Computed values

With r2SCAN, we obtain for Y11Ni4In9 (space group Cmmm) an EFG tensor eigenvalue Vzz for Ni of 5.64 ×10²¹ V/m², an asymmetry parameter η of the Ni EFG tensor of 0.63, a Ni NQCC (absolute value) of 22.1 MHz and a highest-frequency Ni NQR line of 11.8 MHz.